Calculated properties

the decomposition of CH3C(O)CHC(CH2)O* into CH3CCHC(CH2)O* and O* over Ni/Si-terminated NiSi(010) (lattice constants ordered b < a < c) was studied in rev-vdW-DF2, where its C-O distance in the transition state (breaking bond) equals 1.89 Å, its magnitude of the transition state's imaginary frequency (rigid slab) equals 276 cm-1, its net Bader charge on the adsorbate in the transition state equals -2.62 e and its zero-point correction to the forward barrier equals -0.08 eV. HCOOH(ads) → HCO(ads) + OH(ads) on F-covered Ir(211), initial F coverage 12.8 atoms nm⁻² (surface cell area 1.09 nm²) was studied in rev-vdW-DF2 (remark: the barrier may be too high, as the path starts above the reactants' lowest state; the layer rearranges into a higher form than its reference, and a lower one may exist), where its C-O distance in the transition state (breaking bond) equals 1.87 Å, its magnitude of the transition state's imaginary frequency (rigid slab) equals 293 cm-1, its net Bader charge on the adsorbate in the transition state equals -0.24 e and its zero-point correction to the forward barrier equals -0.06 eV.